Computed values

[DFT-r2SCAN] K2SbNbO6 (space group P4/mmm, #123), -2.4% biaxial (001) strain at constant perpendicular cell length: calculated VBM–CBM gap = 1.7 eV